P-doped Si₃Ge (P-4m2, 1.04% of Si sites substituted, 3.8×10²⁰ cm⁻³), ordered-alloy host, neutral dopant superlattice, 4 Si nearest neighbors, lattice fixed at the undoped r2SCAN value, -42m site, without SOC
functional: HSE06 on r2SCAN geometries
remark: not checked against measurements; another form is close in energy, and other methods may prefer it
conduction valley energy at k = 0.33·Z (from Γ) relative to the CBM in the undoped host: 0.180 eV
doping-induced change in the energy of the conduction valley at 0.33 of the way along Γ→Z relative to the CBM: -0.021 eV

Si₃Ge in the P-4m2 structure with 2.08% substitution of Si by Tl (7.5×10²⁰ cm⁻³), ordered-alloy crystal, periodically repeated neutral dopant, C2v site next to 2 Si and 2 Ge, fixed undoped r2SCAN cell, no spin–orbit coupling
functional: TASK on r2SCAN geometries
remark: not checked against measurements; another form is close in energy, and other methods may prefer it
conduction valley energy at k = 0.33·Z (from Γ) relative to the CBM in the undoped host: 0.254 eV
doping-induced change in the energy of the conduction valley at 0.33 of the way along Γ→Z relative to the CBM: -0.002 eV